First-principles data

crystal  case  theory  remark  result
zinc-blende boron nitride  B-on-N antisite defect, charge +1, spin 1/2, about Cs symmetry, nucleus: B with 3 N at 1.52 to 1.58 Å and 1 B at 1.61 Å, 1.61 Å from the atom with the most spin, mean of 2 alike  HSE06  the ground state is unsure; in a test radical the isotropic part was over 25% off the all-electron value  boron-11 hyperfine tensor eigenvalue closest to zero 2.86 MHz; middle ¹¹B hyperfine tensor eigenvalue (ordered by magnitude) 3.95 MHz; principal ¹¹B hyperfine coupling constant with the largest absolute value 21.9 MHz; core polarisation term of the ¹¹B isotropic HFCC -4.74 MHz
gaseous SeH(NiPr2)  name: (diisopropylamido)hydridoselenium  B2GP-PLYP-D3(BJ)//ωB97X-D3(BJ)  not checked against measurements; the ion is at best metastable  first adiabatic ionization energy 7.18 eV
m-zirconium dioxide  O-site N adjacent to O-site C, charge +2, spin 1/2, on the O site with 3 Zr at a mean 2.09 Å and the O site with 3 Zr at a mean 2.09 Å, about C1 symmetry, nucleus: Zr with 6 O at 2.04 to 2.29 Å and 1 C at 2.41 Å, 2.41 Å from the atom with the most spin  PBEsol on HSE06 geometries  hardly checked against measurements for such a metal; the orbital term is left out, and may be large; the isotropic part lacks core polarization  axial hyperfine parameter b of ⁹¹Zr (defined by A∥ = a + 2b) -5.02 MHz
oxidative attack of H2O2 on the Ga–As bond of the Ga(OH)2(H2O)–AsH2 cluster model of GaAs in water  explicit solvation by 3 extra waters, 1 molar etchant, oxidation in more than one elementary step  PBE0-D3(BJ)/SMD//B3LYP-D4  this method missed its lab check; includes the metal's uptake of water; the metal may hold too few waters  Gibbs energy of the first transition state relative to the separated reactants (Ga-O forms, Ga-O breaks and 3 H transfers, 25 °C) 32.1 kJ/mol; ΔG(separated reactants → intermediate) at 25 °C, with the bond still intact and a new ligand other than water on the metal -4.1 kJ mol⁻¹; Gibbs energy of the second transition state relative to the separated reactants (Ga-O forms, As-O forms, Ga-As breaks and O-O breaks, 25 °C) 90.2 kJ/mol